## ordered Hf0.5Ti0.5S2 [P3m1]
PET-OMat-S+D3(BJ) (machine-learned potential) results
remark: without LO-TO splitting
highest Γ-point phonon frequency: 355 1/cm

## GeSn2N4 [P21/m]
PBE results
me*: 0.16 m0

## ScTiFeCo3 [P63/mmc]
PBE results
unit-cell edge length a: 4.860 Å
unit-cell parameter c: 15.39 Å

## Sn4HfS10 [P-3m1]
HSE06 results
calculated bandgap energy: 1.86 eV

## Pt4CuAl10 [I4/mmm], +2.4% uniaxial strain along [110]
EAM (force field) results
mean atomic volume: 17.0 A^3/atom

## Al2GaP3 [Imm2]
GFN1-xTB (tight binding) results
bulk modulus: 68 GPa

## ordered CdSe0.5Te0.5 [R-3m]
PBEsol results
mean atomic volume: 24.5 A^3/atom

## V6CN2 [P312]
PBEsol results
formation energy: -0.96 eV per atom

## Mg2ScNbO6 [P4/mmm]
PBEsol results
me*: 0.30 m0

## ordered Mg0.75Zn0.25O [Pm-3m], biaxial ε∥ = -0.8%, (001) plane
PBE results
strain energy per atom: 1.226 meV atom⁻¹
mean in-plane stress σ∥ (positive = tensile): -2.363 GPa

## PdRuGe [P4/nmm], biaxial ε∥ = +3%, (001) plane
PBEsol results
magnetic moment per atom: 0.00 μ_B/atom

## HgCuAgI4 [P222], biaxial ε∥ = +2.4%, (100) plane
SevenNet-l3i5 (machine-learned potential) results
wavenumber of the lowest-lying optical phonon at the Brillouin zone centre (negative if imaginary): 27.45 1/cm

## In4P3As [Amm2]
PBEsol results
unit-cell edge length a: 4.196 Å
unit-cell parameter b: 8.390 Å
unit-cell parameter c: 11.85 Å
mass per unit volume: 4.992 g/cm³
mean nearest-neighbour distance: 2.556 Å

## Al2GaSb2As [Imm2]
PET-OMat-S (machine-learned potential) results
mean atomic volume: 27.9 A^3/atom

## VInLi4O6 [Cm], biaxial ε∥ = -0.5%, (001) plane
PBEsol results
calculated direct band gap: 2.598 eV

## Mo4S4SeTe3 [Pm], +0.5% biaxial strain in the (001) plane
PBE+D3(BJ) results
mean atomic volume: 20.7 A^3/atom